Q: What does r2SCAN on r2SCAN+rVV10 geometries give for a Cl atom (in Cl5W; bonded to W, and to Hf of the surface) of reacted WCl6 (split into Cl5W (on Hf and O) and Cl (on Hf)) on hydroxylated (-111) surface of monoclinic HfO2 with 2.3 terminal and 2.3 bridging OH groups per nm² (areal coverage of 0.76 per square nanometer) (remark: other products may be lower)?
A: The Cl Bader charge (ground state) is -0.59 e, the net Bader charge of the core-ionized chlorine atom, core-hole charge included is 0.03 e and the change in adsorbate Bader electron population from the ground state to the core-hole state (overestimates electron transfer) is 0.15.

Task: estimate the r2SCAN on r2SCAN+rVV10 geometries result for a Cl atom (in Cl3Ti; bonded to Ti, and to 2 Y of the surface; one of 2 alike) of the adsorbed product of the step O-H* + TiCl4 → O-TiCl3* + HCl on bixbyite (Ia-3) Y2O3 with a hydroxylated (111) face carrying bridging OH at an areal density of 3.1 nm⁻² (areal coverage of 0.52 per square nanometer) (remark: the product may have lower forms).
Answer: Cl Bader charge (ground state) -0.74 e, net Bader charge of the core-ionized chlorine atom, core-hole charge included -0.01 e, change in adsorbate Bader electron population from the ground state to the core-hole state (overestimates electron transfer) 0.21 and full span of initial-state Cl 2p3/2 XPS shifts within the set of like atoms (highest − lowest) 0.07 eV

Task: estimate the r2SCAN on r2SCAN+rVV10 geometries result for a Cl atom (in Cl3Ti; bonded to Ti; Cl-Ti 2.19 Å) of the adsorbed product of the step TiCl4 → TiCl3* + Cl* on pristine p(2×2)-reconstructed Ge(100) with buckled dimers (areal coverage of 0.78 per square nanometer) (remark: the product may have lower forms).
Answer: Cl Bader charge (ground state) -0.56 e

Task: estimate the r2SCAN on r2SCAN+rVV10 geometries result for a Cl atom (in ClH2Si; bonded to Si, and to Ti of the surface) of reacted SiH2Cl2 (split into ClH2Si (on O and Ti) and Cl (on Ti)) on bare TiO2 anatase (101) surface (areal coverage of 0.86 per square nanometer) (remark: other products may be lower).
Answer: Cl Bader charge (ground state) -0.75 e, net Bader charge of the core-ionized chlorine atom, core-hole charge included 0.01 e and change in adsorbate Bader electron population from the ground state to the core-hole state (overestimates electron transfer) 0.17

Q: What does r2SCAN on r2SCAN+rVV10 geometries give for a Cl atom (bonded to 3 Pt of the surface) of the adsorbed product of the step BCl3 → BCl2* + Cl* on pristine Pt(111) (areal coverage of 0.94 per square nanometer) (remark: the program warned about the relaxation's electronic state; the product may have lower forms)?
A: The Cl Bader charge (ground state) is -0.30 e, the net Bader charge of the core-ionized chlorine atom, core-hole charge included is 0.03 e and the change in adsorbate Bader electron population from the ground state to the core-hole state (overestimates electron transfer) is 0.68.

Q: What does r²SCAN give for one chlorine atom introduced into the amorphous W2C structure (individual cell, minimum-energy site, local environment: W at 2.36, 2.37, 2.45, 2.50 Å) (remark: a most stable site has a host atom moved to another place, and a lower one may have been missed; a learned potential made the glass)?
A: The AIM charge of Cl is -0.73 e, the estimated partial volume per Cl atom is 23.8 Å3 and the largest displacement magnitude among host atoms (on C) is 1.56 angstrom.

Q: What does r2SCAN on r2SCAN+rVV10 geometries give for a Cl atom (bonded to Ti, and to Ga of the surface; one of 2 alike) of intact adsorbed TiCl4 on bare GaAs (110) substrate (areal coverage of 0.74 per square nanometer)?
A: The Cl Bader charge (ground state) is -0.62 e, the net Bader charge of the core-ionized chlorine atom, core-hole charge included is 0.01 e and the change in adsorbate Bader electron population from the ground state to the core-hole state (overestimates electron transfer) is 0.31.

Task: estimate the r2SCAN on r2SCAN+rVV10 geometries result for a Cl atom (bonded to Ta) of intact adsorbed TaCl5 on bare Co(0001) (coverage 1.19 per nm²).
Answer: Cl Bader charge (ground state) -0.56 e

Q: What does r²SCAN give for one chlorine atom introduced into the amorphous W4N structure (in one cell, at the highest saddle of the easiest endless path, with nearby atoms W 2.29, W 2.33, W 2.37, N 2.58, W 2.58, W 2.83, W 2.90 Å away) (remark: a learned potential made the glass)?
A: The AIM charge of Cl is -0.83 e, the estimated partial volume per Cl atom is 14.4 Å3 and the largest displacement magnitude among host atoms (on W) is 1.15 angstrom.

Q: What does r2SCAN on r2SCAN+rVV10 geometries give for a Cl atom (in Cl3Nb; bonded to Nb, and to Si of the surface; Cl-Nb 2.54 Å, Cl-surface Si 2.28 Å) of reacted NbCl5 (split into Cl3Nb (on Ni and Si), Cl (on Si) and Cl (on Ni and Si)) on clean (010) face of orthorhombic NiSi (Pnma, shortest axis b) (areal coverage of 0.89 per square nanometer) (remark: the thin slab distorts; the surface is metastable, as it has a lower form; other products may be lower)?
A: The Cl Bader charge (ground state) is -0.68 e, the net Bader charge of the core-ionized chlorine atom, core-hole charge included is -0.09 e and the change in adsorbate Bader electron population from the ground state to the core-hole state (overestimates electron transfer) is 0.64.

Task: estimate the r2SCAN on r2SCAN+rVV10 geometries result for a Cl atom (bonded to Mo; one of 2 alike) of intact adsorbed MoOCl4 on (2×2)-O_fcc/Ir(111) at θ_O = 0.25 (areal coverage of 0.98 per square nanometer) (remark: at best metastable, as a reacted form is lower).
Answer: Cl Bader charge (ground state) -0.45 e, net Bader charge of the core-ionized chlorine atom, core-hole charge included 0.07 e, change in adsorbate Bader electron population from the ground state to the core-hole state (overestimates electron transfer) 0.73 and full span of initial-state Cl 2p3/2 XPS shifts within the set of like atoms (highest − lowest) 0.15 eV

Q: What does r2SCAN on r2SCAN+rVV10 geometries give for a Cl atom (bonded to Ta, and to Mg of the surface; one of 4 alike) of intact adsorbed TaCl5 on bare MgO(100) (coverage 0.71 per nm²) (remark: a bond of the surface opens)?
A: The Cl Bader charge (ground state) is -0.63 e, the net Bader charge of the core-ionized chlorine atom, core-hole charge included is 0.03 e and the change in adsorbate Bader electron population from the ground state to the core-hole state (overestimates electron transfer) is 0.15.

Q: What does r²SCAN give for Cl trapped at a vacancy of Nb in NbN in P-6m2 (Cl next to 6 N and 8 Nb)?
A: The partial charge on chlorine from Bader analysis is -0.49 e and the volume of the Cl atom's Bader basin is 15.4 Å3.